Simulation summary

crystal  functional  shortest Pb-O distance, centre to ligand [Å]  longest Pb–O coordination distance at the Pb center [Å]  partial charge on the central Pb from IAO population analysis [e]  Bader charge of the central Pb atom [e]
gaseous Pb(OEt)4  PBE0-D3(BJ)  2.057  2.070  1.59  2.03